Computed values

| formula | space group | method | remark | lowest optical phonon at the zone centre (negative if imaginary) [cm⁻¹] |
|---|---|---|---|---|
| TaCo2Ni | I-4m2 | EAM (force field) | - | 157.0 |
| GaAl3BAs5 | R3m | DFT (PBEsol) | - | 47.50 |
| MgY3N | R-3c | SevenNet-l3i5 (machine-learned potential) | doubtful | 22.76 |
| Y3Ru2Au | P4/mmm | SevenNet-l3i5 (machine-learned potential) | - | 52.04 |
| VCuAl | P4/nmm | PET-OMAD-S (machine-learned potential) | - | 131.9 |
| AlNbO4 | P2/c | MACE-MPA-0+D3(BJ) (machine-learned potential) | - | 143.1 |
| WPt5Cu4 | P4/mmm | PET-OMat-S (machine-learned potential) | - | 38.56 |
| Y2Sc2Ge2N | I4/mmm | PET-OMAD-S (machine-learned potential) | - | 103.3 |
| LaAgF4 | P4/mmm | DFT (PBEsol) | - | 72.98 |
| CuSbS | Pnma | DFT (PBEsol) | - | 23.95 |
| In2Ga3AsSb4 | R3m | PET-MAD-S 1.6 (machine-learned potential) | - | 30.97 |
| CaNbIr2Al | I-4m2 | SevenNet-0 (machine-learned potential) | - | 89.84 |
| Hf6Al2N | Fm-3m | PET-OMat-S (machine-learned potential) | - | 69.17 |
| SrMgPdSi2 | I-4m2 | DFT (PBEsol) | - | 113.0 |
| CuInSn | F-43m | DFT (PBEsol) | - | 121.2 |
| ScZnIn | P-62m | SevenNet-l3i5 (machine-learned potential) | - | 55.83 |
| Ba2Pd6GaAs | R-3m | DFT (PBEsol) | - | 36.94 |
| RhPtPd4 | C2/m | PET-MAD-S 1.6 (machine-learned potential) | - | 51.14 |
| VGaO3 | P6_3/mmc | DFT (PBEsol) | - | 100.1 |
| Y6SiTe3S2 | C2/m | DFT (PBEsol) | - | 79.68 |
| Mg5Rh4Ga2 | P-1 | DFT (PBEsol) | - | -55.80 |
| Co2CuAl3 | P4/mmm | DFT (PBEsol) | - | 136.1 |
| Cd6SSe4Te | C2 | PET-MAD-S 1.6 (machine-learned potential) | - | 39.08 |
| Bi2InS4I | C2/m | MACE-MPA-0 (machine-learned potential) | - | 35.46 |